| formula | system | functional | bond length from Mo to the ligand's phenolic O [Å] | bond length from Mo to the ligand's carbonyl O [Å] | shortest bond length from Mo to oxo [Å] | longest bond length from Mo to oxo [Å] | bond length from Mo to water [Å] |
|---|---|---|---|---|---|---|---|
| aqueous [MoO3(C6H5O3)(H2O)]⁻ | distorted octahedral, singlet, ligand bound by 1 carbonyl O and 1 phenolic O; ligand, in any protonation state: maltolate | B3LYP-D4/C-PCM with no outer waters | 2.125 | 2.266 | 1.739 | 1.748 | 2.520 |